Calculated properties

With r2SCAN meta-GGA, we obtain for BrClIn2O8Sb4 [I4/mmm, #139] (remark: doubtful: the cell and its end members may not have kept one structure) an energy of mixing from InSb2O4Br and InSb2O4Cl in the P4/mmm structure of 1.805 meV/atom.